Calculated properties

Crystal & Symmetry & System & Theory & Clamped-ion permittivity ε$_∞$ used for AMSET transport calculations \\
\hline
aragonite (calcium carbonate) & - & - & perturbation theory (r2SCAN) & 2.8 \\
chalcopyrite copper aluminum diselenide & I-42d & temperature: 600, bands: hse06, carriers: holes, doping: 19 & perturbation theory (r2SCAN) & 7.0 \\
Cd$_4$BeTe$_5$ & I-4 & - & perturbation theory (r2SCAN) & 7.5 \\
Ag$_2$ZnSiTe$_4$ & I-4 & temperature: 600, bands: hse06, carriers: holes, doping: 19 & perturbation theory (r2SCAN) & 9.2 \\
lithium nitride (Li$_3$N) & P6$_3$/mmc & - & perturbation theory (r2SCAN) & 4.9 \\
YCu$_2$ScTe$_4$ & P3m1 & temperature: 300, bands: hse06, carriers: holes, doping: 19 & perturbation theory (r2SCAN) & 12.2 \\
ordered BeTe$_{0.5}$Se$_{0.5}$ & I-42d & - & perturbation theory (r2SCAN) & 6.3 \\
ZnGaPS & R3m & temperature: 600, bands: hse06, carriers: electrons, doping: 19 & perturbation theory (r2SCAN) & 7.2 \\